Computed values

formula & space group & system & functional & remark & result \\
\hline
MnGe4Se5 & I4 & - & r2SCAN & doubtful: it includes the strain energy of another functional's geometry & formation enthalpy -0.28 eV per atom \\
Mg2ZnO3 & P42/mmc & Cd substituting for Zn, 1 in 8 & HSE06 & - & calculated largest spacing between adjacent energy levels near the Fermi level 3.606 eV; calculated occupied-unoccupied gap 3.606 eV \\
Si$_5$C$_3$ & P3m1 & neutral point defect $\mathrm{C_{Si}}$ (site 5 of 5), 32-atom host supercell & HSEsol & - & average DOS within approximately ±0.4 eV of the Fermi level 0.099 states/eV per atom \\
ordered Sr$_{0.25}$Ca$_{0.75}$Ag & Pmm2 & point defect $\mathrm{Pb_{Ag}}$ (next to 2 Ag, 6 Ca and 1 Sr), 1-in-16 replacement & HSE06 & - & average DOS within approximately ±0.4 eV of the Fermi level 0.457 states/eV per atom \\
Hf$_2$InCuO$_6$ & R3 & neutral point defect $\mathrm{Hf_{i}}$, 70-atom host supercell & vdW-DF-cx & - & calculated largest spacing between adjacent energy levels near the Fermi level 1.119 eV; calculated occupied-unoccupied gap 1.119 eV \\
strontium pyrotantalate & C2/m & (110) slab, film thickness 11.2 Å & r2SCAN & - & ionization potential (IP) 6.26 eV \\
VGeO$_4$ & I$\bar{4}$ & neutral point defect $\mathrm{Ge_{i}}$, 30-atom host supercell & r2SCAN+D3(BJ) & - & net μ$_{spin}$ per cell 7 μB; largest atomic spin magnetic moment 1.503 μB \\
ordered HfTa$_{2.5}$Nb$_{0.5}$C$_3$ & R3m & well-separated dopants & r2SCAN & - & average DOS within approximately ±0.4 eV of the Fermi level 0.382 states/eV per atom; energy change ΔE on forming the pair from isolated defects -0.040 eV \\